Computed values

[a collision-limit estimate on PBE0-D3(BJ)] gas-phase reaction SiCl3(dmp) → SiCl3 + dmp, dmp: 3-dimethylaminopropyl (remark: not checked against measurements): maximum possible log10 k∞ at 200 °C, k∞ in s⁻¹ = -19.7, maximum possible log10 k∞ at 300 °C, k∞ in s⁻¹ = -12.6, maximum possible log10 k∞ at 400 °C, k∞ in s⁻¹ = -7.5
[a collision-limit estimate on PBE0-D3(BJ)] gas-phase reaction ZrEt3 → ZrEt2 + Et (remark: not checked against measurements; a ground state's spin is unsure): maximum possible log10 k∞ at 200 °C, k∞ in s⁻¹ = -10.6, maximum possible log10 k∞ at 300 °C, k∞ in s⁻¹ = -5.6, maximum possible log10 k∞ at 400 °C, k∞ in s⁻¹ = -2.0